compound  symmetry  functional  remark  bulk over shear modulus  longitudinal sound speed [km/s]  transverse sound speed [km/s]  mean sound speed [km/s]  Debye temperature [K]  minimum lattice thermal conductivity [W/(m K)]
Ba₃Rh(BO₃)₃  R3̄, No. 148  r²SCAN  -  2.21  5.31  2.82  3.15  397  1.1
LaYAu2Ge2  P3m1  r²SCAN  metallic, and in good metals electrons carry most of the heat  2.01  4.04  2.21  2.46  260  0.59
YTa₂Ru₂  I4/mmm, No. 139  r²SCAN  metallic, and in good metals electrons carry most of the heat  3.75  4.55  2.02  2.28  250  0.65
skutterudite Sn₃Ir₂Se₃  R3̄, No. 148  r²SCAN  -  1.71  4.58  2.62  2.91  305  0.68
LaNi₂Ga₃  Cmcm, No. 63  r²SCAN  metallic, and in good metals electrons carry most of the heat  2.00  4.86  2.66  2.97  346  0.87
MgPtF₆  C2/m, No. 12  r2SCAN+rVV10  -  1.81  3.95  2.23  2.48  321  0.88
Ca₅TaN₄F₂  Amm2, No. 38  r²SCAN  -  2.06  5.38  2.92  3.26  384  0.98
Y2Zn7Al  P-4m2  r²SCAN  metallic, and in good metals electrons carry most of the heat  2.32  4.68  2.45  2.74  312  0.78
TmRhB₄  Pbam, No. 55  r²SCAN  metallic, and in good metals electrons carry most of the heat  1.43  7.09  4.27  4.72  653  1.9
NbRuSi  Ima2  r²SCAN  metallic, and in good metals electrons carry most of the heat  2.52  6.65  3.39  3.80  462  1.2
CsH  Pm3̄m, No. 221  r2SCAN+rVV10  -  1.28  2.77  1.71  1.89  188  0.39
RbNdTe₄  P4/nbm, No. 125  r2SCAN+rVV10  -  1.62  3.09  1.80  1.99  179  0.34